Bi1 Hf2 [I4/mmm], (001) face by r²SCAN => r2SCAN molecular adsorption energy of NH3 -1.04 eV